{"compound": "tetragonal Ba2Ir9Al9", "space_group": "P4/nmm", "method": "r²SCAN+rVV10", "density [g cm⁻³]": 10.36, "decomposition energy ΔEd (compound minus competing phases) [meV per atom]": 11, "cohesive energy [eV per atom]": 6.23, "Fermi-level density of states [per eV per atom]": 0.22}
{"compound": "hexagonal Ca6RhCu3Zn2As6", "space_group": "P-62m", "method": "HSE06", "computed band-gap energy [eV]": 0.0}
{"compound": "CsCl-type RuSi", "space_group": "Pm-3m", "system": "(110) surface, slab: large", "method": "r²SCAN", "E_ads(H) from r2SCAN [eV]": -0.20}
{"compound": "tetragonal CuBO2", "space_group": "I-42d", "system": "(102) slab", "method": "r²SCAN", "VBM depth below vacuum [eV]": 4.3}
{"compound": "triclinic Na4P2Se6", "space_group": "P-1", "system": "start: r²SCAN", "method": "GW (G0W0@r²SCAN)", "computed band-gap energy [eV]": 3.6}
{"compound": "SrCu2Si2", "space_group": "I4/mmm", "method": "PBEsol", "density [g cm⁻³]": 5.35, "Fermi-level density of states [per eV per atom]": 0.32}
{"compound": "rhombohedral Sc5Ti2B8C2H2", "space_group": "R-3m", "method": "r²SCAN", "elongation of the Wulff polyhedron": 1, "equilibrium crystal shape (ECS) flatness": 5.52, "surface area fraction of the dominant form on the equilibrium crystal shape [%]": 73, "⟨γ⟩_Wulff [J/m2]": 0.85, "formation energy of a 5-nanometer particle [eV per atom]": -0.722}
{"compound": "tetragonal LaMgZnTaO6", "space_group": "P4_2/n", "method": "r²SCAN", "decomposition energy ΔEd (compound minus competing phases) [meV per atom]": 35}
{"compound": "Sr4Al2Sb2Te3", "space_group": "P63/mmc", "method": "r²SCAN+rVV10", "formation enthalpy [eV per atom]": -1.3}
{"compound": "Hf8O15", "space_group": "P1", "method": "r²SCAN", "magnetic moment per atom [μ_B/atom]": 0.0}
{"compound": "rhombohedral Hf3P2N2", "space_group": "R-3m", "system": "(10-11) slab, slab: large", "method": "r²SCAN", "DFT-r2SCAN CO adsorption energy [eV]": -0.86}
{"compound": "Ni4O3", "space_group": "Pm-3m", "method": "r²SCAN", "magnetic moment per atom [μ_B/atom]": 0.0}
{"compound": "hexagonal Sr3InN3", "space_group": "P6_3/m", "method": "r²SCAN", "cell volume per atom [Å³/atom]": 20}
{"compound": "tetragonal CsBa2Sr2Ca2H5S4", "space_group": "I4/mmm", "method": "DD-RSH-CAM with spin-orbit coupling", "computed Eg^dir − Eg (DD-RSH-CAM) [eV]": 0.18}
{"compound": "hexagonal Ti7In2Ga2B8", "space_group": "P-6m2", "method": "r²SCAN", "formation enthalpy [eV per atom]": -0.8}
{"compound": "tetragonal K2TaNbO6", "space_group": "P4mm", "method": "r²SCAN", "r2SCAN-calculated ε_inf": 4.88}
{"compound": "FeRuSi2", "space_group": "P21", "method": "r²SCAN", "bulk modulus B [GPa]": 202}
{"compound": "hexagonal Y4GaTe3", "space_group": "P6_3/mmc", "system": "(10-10) slab", "method": "r²SCAN", "remark": "on (10−10), N next to Y, H to Ga and Y", "kinetic barrier to dissociation of surface-bound NH3 with the r2SCAN meta-GGA [eV]": 1.06, "ETS for NH3 dissociation in r2SCAN [eV]": -0.14}
{"compound": "tetragonal MoGe2", "space_group": "P4/nmm", "method": "r²SCAN", "magnetic moment per atom [μ_B/atom]": 0.0}
{"compound": "monoclinic AgS2", "space_group": "P2_1/c", "method": "HSE06", "computed Eg^dir [eV]": 1.90, "computed electronic band gap Eg with SOC included [eV]": 1.70}
{"compound": "hexagonal LaCo4B", "space_group": "P6/mmm", "system": "compare: mixture", "method": "LDA against the same mixture relaxed again", "ΔE_LDA vs. competing-phase mixture [meV per atom]": -4}
{"compound": "monoclinic Zr3O5Cl2", "space_group": "C2/m", "method": "r²SCAN", "cell volume per atom [Å³/atom]": 15}
{"compound": "triclinic Ca13Pb2Ti15Tc2O48", "space_group": "P1", "method": "r²SCAN", "cell volume per atom [Å³/atom]": 11}
{"compound": "orthorhombic Rh7PdZn6Te", "space_group": "Pmm2", "method": "r²SCAN", "density [g cm⁻³]": 10.40, "decomposition energy ΔEd (compound minus competing phases) [meV per atom]": 27, "cohesive energy [eV per atom]": 3.96, "Fermi-level density of states [per eV per atom]": 0.41}